When the reaction of Hf(N(CH$_3$)$_2$)4 with Si$_2$H$_6$ in the gas phase to give HfH(N(CH$_3$)$_2$)3 and CH$_3$N(CH$_3$)SiH$_2$SiH$_3$ is calculated with ωB97M-V//ωB97X-D3(BJ) (remark: not checked against measurements), the enthalpy change from reactants to products at 298 K is 50.7 kJ/mol, the molar Gibbs energy change on reaction at 100 °C and a pressure of 1 bar is 44.3 kJ/mol, the molar Gibbs energy change on reaction at 200 °C and a pressure of 1 bar is 41.8 kJ/mol, the molar Gibbs energy change on reaction at 300 °C and a pressure of 1 bar is 39.3 kJ/mol and the molar Gibbs energy change on reaction at 400 °C and a pressure of 1 bar is 36.6 kJ/mol.

We ran RPBE//rev-vdW-DF2 on N$_2$H$_4$* → NH$_2$NH* + H* on Ru(0001) precovered with 1.3 dmpd nm⁻² (1.59 nm² cell, dmpd: 2,4-dimethylpentadienyl) (remark: any barrier to entering the layer is left out) and found that its E$_a$,app (from the gas-phase reactant) is 0.42 eV.